Compound; Space group; Case; Theory; Remark; Result
Co-Au-Ag-In compound CoAuAgIn; I-4m2; under 6 GPa pressure; LDA; -; "D(E) averaged from about 0.4 eV below to about 0.4 eV above E_F 0.788 states/eV per atom; max. atomic spin moment m_s 0.914 μ_B"
Nb-Pd-Ga compound Nb6PdGa; R-3; -; r²SCAN; -; D(E) averaged from about 0.4 eV below to about 0.4 eV above E_F 1.173 states/eV per atom
barium rhodium silicide BaRhSi; P2_13; -; LDA; -; D(E) averaged from about 0.4 eV below to about 0.4 eV above E_F 0.713 states/eV per atom
Fe-Ir compound Fe3Ir5; P2/m; -; r²SCAN; -; "D(E) averaged from about 0.4 eV below to about 0.4 eV above E_F 0.781 states/eV per atom; max. atomic spin moment m_s 3.180 μ_B"
Mg-Mn-Co-Pt compound MgMnCoPt; P-42m; -1% (100) biaxial strain; GGA-PBEsol; -; "D(E) averaged from about 0.4 eV below to about 0.4 eV above E_F 0.808 states/eV per atom; near-E_F spin polarization 20.54 %; max. atomic spin moment m_s 3.106 μ_B; total energy per atom referenced to zero strain 0.997 meV/atom; mean in-plane stress (negative in compression) -0.916 GPa"
InGa6N4As3; R3m; -0.5% (0001) biaxial strain; r²SCAN; -; "D(E) averaged from about 0.4 eV below to about 0.4 eV above E_F 0.093 states/eV per atom; total energy per atom referenced to zero strain 0.593 meV/atom; mean in-plane stress (negative in compression) -1.086 GPa"
Ti-Mn-Pt-Zn compound TiMnPtZn; I-4m2; -; GGA-PBEsol; -; "D(E) averaged from about 0.4 eV below to about 0.4 eV above E_F 0.961 states/eV per atom; frequency of the highest optical mode at Γ in the computed cell 261.9 cm-1; max. atomic spin moment m_s 2.653 μ_B"
In8NAs4Sb3; R3m; -; r²SCAN; -; D(E) averaged from about 0.4 eV below to about 0.4 eV above E_F 0.084 states/eV per atom
BGa2Sb3As6; P3m1; -; HSE06+D3(BJ); -; D(E) averaged from about 0.4 eV below to about 0.4 eV above E_F 0.215 states/eV per atom
pyrochlore Y2V2O7; -; +2.25% (111) biaxial strain, out-of-plane dimension fixed; GGA-PBEsol; -; "D(E) averaged from about 0.4 eV below to about 0.4 eV above E_F 0.481 states/eV per atom; near-E_F spin polarization 98.42 %; max. atomic spin moment m_s 0.864 μ_B; total energy per atom referenced to zero strain 15.17 meV/atom; mean in-plane stress (negative in compression) 9.377 GPa"
La4GePTe2; Imma; Imma-type order, 62% pairs of dissimilar atoms; r2SCAN+SOC; -; D(E) averaged from about 0.4 eV below to about 0.4 eV above E_F 0.358 states/eV per atom
hafnium molybdenum tungsten nitride HfMo3W2N6; P3m1; -; optB88-vdW; -; D(E) averaged from about 0.4 eV below to about 0.4 eV above E_F 0.402 states/eV per atom
Al-In compound AlIn; Fdd2; -; WC; -; D(E) averaged from about 0.4 eV below to about 0.4 eV above E_F 0.455 states/eV per atom
C4H9As7; P2_1/m; -; rVV10; -; D(E) averaged from about 0.4 eV below to about 0.4 eV above E_F 0.146 states/eV per atom
Au3Cd2AsO6; C2/m; cell parameters taken from Ag3Cd2AsO6; r2SCAN+D3(BJ); -; D(E) averaged from about 0.4 eV below to about 0.4 eV above E_F 0.147 states/eV per atom
Ni-Fe-Co-Pd compound Ni2Fe2Co2Pd; Cm; R3m-type order, 0% pairs of dissimilar atoms; HSE; doubtful: the cells may be in different spin or electronic states, so their differences needn't come from the stated change; "D(E) averaged from about 0.4 eV below to about 0.4 eV above E_F 0.486 states/eV per atom; near-E_F spin polarization -55.67 %; max. atomic spin moment m_s 3.231 μ_B"